- Sn–vacancy pair in polar HfO$_2$ (four-coordinated vacancy site, Δμ(O) = −2 eV): HSE06 thermal depth of the first trapped electron 2.87 eV, optical ionisation energy of the first captured electron 4.48 eV, effective Hubbard U of the defect -0.510 eV